Calculated properties

Compound; Symmetry; Case; Theory; Remark; Result
NbO₈Ti₃; C222; under +4.5% shear between [100] and [010]; DFT (PBE); -; "largest spin moment on one atom 0.164 μB; energy relative to the unstrained cell 3.233 meV/atom; shear stress 1.933 GPa"
Ge4SeS7; -; sheet, on the lattice of Sn4SeS7; DFT (PBE); doubtful; electron affinity 5.89 eV
TiPBr; P-6m2; -0.75% biaxial strain in the (0001) plane; r2SCAN+rVV10; -; volume 22.8 Å³ per atom
FeMnO₃; R3c; -; DFT (PBEsol); "not the ground state; doubtful"; "density of states within about 0.2 eV of the Fermi level 0.514 states/eV per atom; spin polarisation near the Fermi level -56.78 %"
C₂SiTi; P3m1; -; GLLB-SC; -; hole mass (harmonic mean over directions) 2.566 m_e
Na2ZnTe2; P21/c; -; DFT (PBE); -; "density 3.991 g/cm³; mean distance to the nearest neighbour 2.847 Å; lattice constant a 9.882 Å; lattice constant b 7.939 Å; lattice constant c 7.778 Å; β of the conventional cell 91.47 °"
La2TaNbO8; P2; -; MACE-MPA-0+D3(BJ) (machine-learned potential); -; bulk modulus 139 GPa
GeSi₃; P3m1; -; PET-MAD-S 1.6 (machine-learned potential); -; lowest optical phonon at the zone centre (negative if imaginary) 102.2 cm⁻¹
FeMnNi₆; Fm-3m; -; MEAM (force field); -; bulk modulus 178 GPa
W2MoO9; Cmmm; -; DFT (PBEsol); -; "lattice constant a 7.407 Å; lattice constant b 12.80 Å; lattice constant c 3.803 Å; density 5.598 g/cm³; mean distance to the nearest neighbour 1.901 Å"
HgZnSiTe4; I-4; -; DFT (PBE); -; "shear modulus (Hill average) 14.02 GPa; Young's modulus (Hill average) 35.35 GPa; elastic constant C11 39.29 GPa; elastic constant C12 12.76 GPa; elastic constant C13 20.70 GPa"
CFe₂O; R-3m; ferromagnetic; r2SCAN meta-GGA; -; net magnetic moment 1.04 μB per atom